crystal & space group & method & Debye temperature derived from elastic moduli [K] \\
\hline
Ag1 S1 Se1 Y1 & Cmm2, #35 & PET-MAD-S 1.6 (machine-learned potential) & 265.5 \\
TaRh2Zn & I4/mmm & PBEsol & 361.5 \\